low-density amorphous InGaZnO₄ (5.24 g/cm³), O atom (bonded to 2 In and 1 Zn; 3.77 Å from the defect) at interstitial H (charge -1; as H on metal; nearest metals In at 1.8 Å, In at 2.8 Å, Ga at 3.0 Å, Zn at 3.2 Å and In at 3.3 Å) by LAK on r2SCAN geometries (remark: such values missed their lab check; a learned potential made the glass; usually not the lowest form at this charge; includes a lasting rearrangement of the glass) → ¹⁷O quadrupolar coupling constant C_Q -3.84 MHz
dissociative attachment process e + WF₅Cl → Cl⁻ + WF₅ in the gas phase by ωB97M-V//ωB97X-D3(BJ) (remark: not checked against measurements) → Eth (thermochemical, 0 K) -0.48 eV
amorphous SiO₂ with an OH coverage of 4.1 nm⁻², etch step (*O)3Si(OH) + HF(g) → (*O)3SiF + H2O(g) (HF replacing OH, with a neighbouring group of the surface as the proton's relay), 1.45 nm² cell, Si site starting with 1.60, 1.63, 1.64 and 1.64 Å bonds to O by HSE06-D3(BJ)//r2SCAN+rVV10 (remark: r2SCAN+rVV10 missed its lab check on barriers; one patch of a glass that a learned potential made; one site of one small amorphous model; the surface is metastable, as it has a lower form) → E(TS) − E(adsorbed state) 1.54 eV, ETS relative to the separated reactants 1.01 eV, reverse activation energy from the adsorbed products 1.44 eV
a stack of MoSe2, MoSe2 and WSe2 (bottom to top) in AbA CaC BcB stacking, sites lettered from the bottom, anions in capitals, strained to a common lattice by DFT-LDA (remark: not checked against measurements) → separation of the closest atomic planes of layers 1 and 2 (numbered bottom to top) 3.039 Å, separation of the closest atomic planes of layers 2 and 3 (numbered bottom to top) 3.056 Å
AlN (P6₃mc), ordered alloy formed by replacing 1 out of every 4 Al atoms with Sc, wurtzite, charge-neutral Al₃ScN₄ supercell, space group P3m1, Sc occupying entire (0001) planes by GGA-PBEsol → average cell edge a reduced to the host unit cell 3.200 Å, mean cell parameter c, normalised to the host cell 5.120 Å
additional copper atom in the amorphous HfSiO₄ matrix, q = +2, EF = Eg/2 above the VBM, average of the lowest-energy sites of all cells by r2SCAN meta-GGA (remark: not checked against measurements; a learned potential made the glass) → E_sol (ref. bulk Cu) 1.86 eV, solution energy relative to an isolated Cu atom -2.04 eV
Ag_3 on clean monoclinic HfO₂(1̄11), most stable structure located, not reacted with the substrate by rev-vdW-DF2 (remark: the same calculation in r2SCAN+rVV10 missed its lab check) → Eb = [n E_adatom/slab − E_cluster/slab − (n − 1) E_slab]/n 0.82 eV, single-atom removal energy, referenced to an isolated adatom on the surface 0.66 eV, ΔE per atom relative to bulk metal 1.26 eV, Eb = (E_slab + n E_atom − E_cluster/slab)/n 1.51 eV
borophosphosilicate glass (BPSG) with 3 B and 2 P atoms per 14 Si atoms (Si₂₈B₆P₄O₇₅ cell), reaction B-O + H2 → B-H + H-O of one molecule with one B-O bond, one typical site, d(B–O) = 1.35 Å, ∠B–O–Si = 142°, attacked B coordination 3 O, leaving O coordination 1 B + 1 Si by r2SCAN+rVV10 (remark: not checked against measurements; the glass is a bond-switching model) → pre-reactive complex energy relative to the separated reactants (free molecule and empty glass) -0.10 eV
amorphous Si3N4 with 4.3 NH2 and 4.3 NH per nm², carrying the product of RuO4 → RuO4* (with new covalent bonds), reaction RuO2(μ-O)2* + H2 → (RuO2(μ-O)2·H2)* (with its H-H bond parted), A = 1.16 nm² per cell by rev-vdW-DF2//r2SCAN+rVV10 (remark: not checked against measurements; a spin crossing wasn't calculated; its edge-sharing tetrahedra may be unusually reactive; one patch of a glass that a learned potential made; the precursor's own reaction is doubtful; the slab has a lower form) → surface reaction barrier starting from the adsorbed state 0.54 eV, apparent activation energy relative to the separated reactants 0.45 eV
oxidation of the Ge–Ge bond in the germanium cluster model GeHF₂–GeH₃ by HO₂⁻ in aqueous solution, 1 M etchant, +3 explicit H2O, multi-step oxidation by PBE0-D3(BJ)/SMD//B3LYP-D4 (remark: this method missed its lab check; no saddle was found, so a constrained structure stands in for it; in ωB97M-V/SMD it lies below a neighboring minimum, so is no barrier from that side) → first transition-state free energy referenced to the reactants at infinite separation (germanium–oxygen bond formation, 25 °C) 21.0 kJ/mol
second intermediate in the aqueous cleavage of the Ga-O bond of Ga(OH)2(H2O)-OSi(OH)3 (a cluster model of a silicate of Ga) by F⁻, 3 further explicit waters, etchant at 1 mol/L, a path on which the metal first binds the new group; at this point: with the bond whole and a new group other than water on the metal by ωB97M-V/SMD//B3LYP-D4 → WBI(Ga–O_leaving) 0.23, partial charge on the central Ga from IAO population analysis 1.34 e, partial charge on the leaving oxygen from intrinsic atomic orbital analysis -0.86 e, Wiberg bond index (WBI) for the new Ga-F bond 0.49
free-standing 2H-WSe₂ monolayer with an W interstitial inside the layer by rev-vdW-DF2 (remark: the same atoms are lower as another defect; such values missed their lab check) → transition level ε(+/0) measured from the VBM 0.25 eV, transition level ε(+/0) measured down from the CBM 1.35 eV, charge-state transition energy E(+1/0) on the absolute vacuum scale -5.06 eV, transition level ε(0/-) measured from the VBM 1.58 eV, transition level ε(0/-) measured down from the CBM 0.01 eV, charge-state transition energy E(0/-1) on the absolute vacuum scale -3.73 eV
the reaction Al(CH3CH(CH2)CH3)3* → Al(CH3CH(CH2)CH3)2* + CH3CH(CH2)CH3* on Al/Ni-terminated NiAl(110) precovered with 3.0 (Cp) per nm², 1.64 nm² cell by rev-vdW-DF2 (remark: this method missed its lab check on clean surfaces' barriers; the barrier may be too high, as the path starts above the reactants' lowest state; the saddle has no imaginary mode on a rigid slab; it binds differently on the clean surface) → ETS(covered) − ETS(clean), both relative to the gas phase 1.91 eV
vanadium substitutional V_Zr in free-standing ML 1T-ZrSe₂ by dielectric-dependent range-separated hybrid r2SCAN (remark: depends on the cell's size; a charge is only barely stable; such values missed their lab check) → transition level ε(2+/+) measured from the VBM 0.14 eV, transition level ε(2+/+) measured down from the CBM 1.68 eV, charge-state transition energy E(+2/+1) on the absolute vacuum scale -6.35 eV
amorphous In-Ga-Zn-O (In:Ga:Zn = 4:2:3), In atom (neighbours O at 2.09, 2.19, 2.22 and 2.29 Å; H at 1.74 Å; nearest metal Zn at 2.92 Å; 1.74 Å from the defect) at interstitial H (charge -1; as H on metal; nearest metals In at 1.7 Å, In at 2.4 Å, In at 3.1 Å, Zn at 3.3 Å and Zn at 3.6 Å) by HSE06 ΔSCF on r2SCAN geometries (remark: not checked against measurements; a learned potential made the glass; usually not the lowest form at this charge; without the cell's charged background, about 0.2 eV higher per unit of positive charge) → In 3d BE shift vs. mean In BE of the defect-free film -0.27 eV
diamond cubic Si (Fd3̄m), selenium–selenium defect pair (Se_Si–Se_Si), total magnetic moment 0 μB for q = +2 and 1 μB for q = +1 by r2SCAN meta-GGA (remark: such energies were too low in their lab check) → photon energy of vertical emission on electron capture at charge +2, if radiative 0.34 eV, vertical electron photoionization energy of the defect in charge state +1 0.39 eV, vertical luminescence energy for valence-band hole capture, initial defect charge +1 0.39 eV, optical ionization energy (vertical) for hole detrapping from charge +2 0.43 eV
interstitial H in amorphous In-Ga-Zn-O with an In:Ga:Zn atomic ratio of 1:3:6, mean value over the sites by HSE06 hybrid DFT (remark: a learned potential made the glass; not checked against measurements) → minimum one-hop energy barrier, proton to another O atom, q = +1 0.72 eV
an O vacancy with added H near the interface of SiO2 on 4H-SiC(11-20), 0.6 Å into the amorphous SiO2 from interface 1 by HSE06 hybrid DFT (remark: one site in one model; the passivant doesn't stay bonded at the defect; not checked against measurements) → energy released on binding a free H atom, with the defect in charge state +2 both before and after 2.73 eV, energy released on binding a free H atom, with the defect in charge state +1 both before and after 3.50 eV, energy released on binding a free H atom, with the defect in charge state 0 both before and after 1.91 eV, H binding energy Eb (vs. free atom, positive = bound, EF at the 4H-SiC VBM) 3.50 eV, energy gain on capture of a neutral H atom from vacuum (Fermi level at the centre of the 4H-SiC gap, positive if exothermic) 2.06 eV, BE w.r.t. free H atom (positive = bound, EF at 4H-SiC CB edge) 3.39 eV
Si0.5Ge0.5(100)-(2×1), with one Cl on each dimer atom, after replacing 0.8 Cl per nm² by F, 1.23 nm² cell by RPBE//r2SCAN+rVV10 (remark: one random arrangement of the alloy; r2SCAN+rVV10 missed its lab check on level shifts) → change in vacuum level on surface modification, aligned to the potential in the slab interior 0.07 eV
ZrMoSi (Pnma), r2SCAN structure, axes b < a < c by LAK → average carrier speed at the Fermi level 4.14 ×10⁵ m/s
rutile polymorph of TiO₂, C2/m phase, (111) film at 25% of the coherency strain on RuO₂, ideal rutile frame with a ≤ b by PBEsol on r2SCAN+rVV10 geometries (remark: not checked against measurements; its symmetry isn't settled) → avg. Ti Born effective charge (BEC, aa component) 6.30 e, mean titanium dynamical effective charge along the b axis 6.30 e, site-averaged BEC of Ti along c 7.62 e, avg. O Born effective charge (BEC, aa component) -3.15 e, mean oxygen dynamical effective charge along the b axis -3.15 e, site-averaged BEC of O along c -3.81 e
amorphous In-Ga-Zn-O (In:Ga:Zn = 1:1:4), Zn atom (bonded to 5 O; 3.76 Å from the defect) at an O vacancy holding one H (charge +1; as H on metal; the missing O was bonded to 2 Ga and 1 Zn; nearest metals Zn at 1.9 Å, Ga at 1.9 Å, Ga at 1.9 Å, Ga at 3.2 Å and Ga at 3.4 Å) by r2SCAN meta-GGA (remark: not checked against measurements; a learned potential made the glass; without the cell's charged background, about 0.2 eV higher per unit of positive charge; with the core hole its sign may differ) → initial-state Zn 1s core-level shift (CLS) from the mean Zn binding energy in the defect-free film 0.16 eV, initial-state chemical shift of the Zn 1s XPS binding energy from the same atom's defect-free value 0.06 eV
gaseous ZrCpF, name: (cyclopentadienyl)fluorozirconium by ωB97M-V//ωB97X-D3(BJ) (remark: not checked against measurements; a ground state's spin is unsure) → electron affinity (adiabatic) 0.48 eV, E(neutral) − E(anion) at the anion's equilibrium geometry 0.49 eV
the reaction AlH2(N(CH3)3)* → AlH2* + N(CH3)3* on Ir(111) by optB88-vdW//rev-vdW-DF2 (remark: the same calculation in rev-vdW-DF2 missed its lab check) → activation barrier relative to the adsorbed reactant 1.46 eV
reaction Ta(NH3)* → Ta* + NH3* on N-terminated ε-TaN(10-11) by optB88-vdW//rev-vdW-DF2 (remark: the same calculation in rev-vdW-DF2 missed its lab check) → activation barrier relative to the adsorbed reactant 1.07 eV
Nb (Im3̄m), under (110)[11̄1] shear, all other stress components relaxed by r2SCAN meta-GGA (remark: the structure may change to another form before the highest stress) → ΔV/V0 at shear strain γ = 17.5% 0.8 %, ΔV/V0 at shear strain γ = 21% 1.2 %, ΔV/V0 at shear strain γ = 22.8% 1.4 %, ΔV/V0 at shear strain γ = 24.5% 1.5 %
2H-MoTe₂ (P6₃/mmc), ruthenium substitutional on molybdenum by r2SCAN+rVV10 with HSE06 band edges (remark: such peaks were too low in GaN) → emission peak energy for radiative hole capture in charge state 0 0.48 eV
*CH₂NH → *CH₂N + *H on NiSi₂(111) (Si-terminated) by RPBE//rev-vdW-DF2 (remark: not checked against measurements) → energy of reaction with all species adsorbed separately 0.16 eV
the fcc Al(111) / 8 F atoms per nm² / fcc Al(111) junction, listed from the bottom up, close-packed rows parallel, the two leads twinned by r2SCAN + Landauer transport (remark: this method missed its lab check on sharp joins of pure metals; an idealized interface) → specific resistance (resistance × area) 1.90 fΩ m², mean probability of electron backscattering at the interface 72.7 %, specific Landauer conductance (per unit area) 0.3820 ×10¹⁵ S/m²
amorphous In-Ga-Zn-O (In:Ga:Zn = 1:3:2), In atom (bonded to 5 O; 3.75 Å from the defect) at interstitial H (charge +1; as a hydroxyl; nearest metals Ga at 2.5 Å, Zn at 2.7 Å, In at 2.8 Å, Ga at 3.4 Å and Ga at 3.4 Å) by HSE06 on r2SCAN geometries (remark: such values missed their lab check, which had only other elements; a learned potential made the glass) → ¹¹⁵In NMR quadrupolar coupling parameter C_Q -322 MHz
amorphous In-Ga-Zn-O (In:Ga:Zn = 5:1:6), O atom (bonded to 3 In and 1 Zn; 3.83 Å from the defect) at an O vacancy holding one H (charge -1; as H on metal; the missing O was bonded to 4 In; nearest metals In at 1.7 Å, In at 2.2 Å, In at 2.3 Å, In at 2.6 Å and In at 3.7 Å) by LAK on r2SCAN geometries (remark: such values missed their lab check; a learned potential made the glass; it may ionize in a larger cell; metals trap two of the electrons, and in HSE06 such forms are almost never as stable as charge +1) → ¹⁷O quadrupolar coupling constant C_Q 0.75 MHz
Br-loss channel forming HfBr₂⁻ in DEA to gaseous HfBr₃ by PBE0-D3(BJ)//ωB97X-D3(BJ) (remark: not checked against measurements) → Eth (thermochemical, 0 K) 3.21 eV